According to r²SCAN+rVV10, the reaction IiPr → C9H15N2* + H* (by C-H scission, with the H going to the surface's N; IiPr = 1,3-diisopropylimidazol-2-ylidene) on TiN(100) (clean surface) (simulation cell cross-section 1.16 nm²) (remark: crowded by its periodic images) has a Bader charge of the reacting Ti atom at the transition state of 1.85 e, a Bader charge of the reacting N atom at the transition state of -1.72 e, a Bader charge of the reacting C atom at the transition state of 0.07 e and a Bader charge of the reacting H atom at the transition state of 0.34 e.